{"compound": "ZrWN₂", "space_group": "P6̄, no. 174", "method": "DFT (PBEsol)", "density of states within about 0.4 eV of the Fermi level [states/eV per atom]": 0.157}
{"compound": "W₃MoS₈", "space_group": "Imm2, no. 44", "system": "(010)-plane biaxial strain: +2.25%, cell clamped out of plane", "method": "PBE+D3(BJ)", "hole mass (harmonic mean over directions) [m_e]": 0.615, "energy relative to the unstrained cell [meV/atom]": 15.32, "mean in-plane stress, positive in tension [GPa]": 6.191}
{"compound": "Sn₂ZrTiO₆", "space_group": "Pmm2, no. 25", "method": "DFT (PBE)", "remark": "doubtful", "mean electron mass [m_e]": 0.51}
{"compound": "In2GaScN4", "space_group": "I-4", "method": "DFT (PBEsol)", "lattice constant a [Å]": 4.821, "lattice constant c [Å]": 9.675, "density [g/cm³]": 5.914, "mean distance to the nearest neighbour [Å]": 2.028, "shortest distance from In to its first shell of neighbours [Å]": 2.156, "longest distance from In to its first shell of neighbours [Å]": 2.170}